RPBE run on As substituting for Si at the (011) twin boundary in C54 TiSi2, one solute atom per 1.13 nm², with a the shortest axis and c the longest (remark: not checked against measurements) finished: minimum segregation energy over all sites, relative to a substitutional site in bulk TiSi2 (negative if bound) = -0.02 eV